Calculated properties

r2SCAN on HSE06 geometries predicts that a lanthanum–tantalum defect pair (La$_\text{Hf}$–Ta$_\text{Hf}$) in m-hafnium dioxide (charge -1, spin 1/2, about C1 symmetry, nucleus: Hf with 7 O at 2.06 to 2.26 Å, 3.41 Å from the atom with the most spin) has a net unpaired spin inside the atomic Voronoi polyhedron of 0.013 electrons.
HSE06 hybrid DFT gives a complex of antisite silicon on the carbon sublattice and a vanadium-for-silicon substitution in 4H-carborundum (4H polytype, charge 0, spin 1/2, on the quasi-cubic site of C and the quasi-cubic site of Si, about C1 symmetry, nucleus: Si with 4 C at 1.86 to 1.94 Å, 2.67 Å from the atom with the most spin) a net unpaired spin inside the atomic Voronoi polyhedron of 0.011 electrons, a s-projected spin magnetization within the atom's PAW sphere of 0.002 electrons, a N$_p$↑ − N$_p$↓ in the atom's PAW sphere of -0.001 electrons and a d-orbital spin population in the atom's PAW sphere of 0.005 electrons.